## tetragonal ordered CaGe₀.₅Si₀.₅N₂ [I4̄]
r2SCAN results
refractive index for light polarized perpendicular to the c axis: 2.233
refractive index for light polarized along the c axis: 2.181

## G-phase Hf₆Ni₁₆Si₇
r2SCAN results
remark: without LO-TO splitting
maximum zone-center phonon frequency (no LO-TO splitting): 421 cm^-1

## monoclinic K₂NbBr₄Cl₂ [C2/m]
r2SCAN+rVV10 results
formation enthalpy: -1.66 eV atom⁻¹

## tetragonal La₂Ti₂O₅S₂ [I4/mmm]
HSE06 with spin–orbit coupling results
intrinsic charge-carrier density (ni, 900 K): 6.7e+14 cm⁻³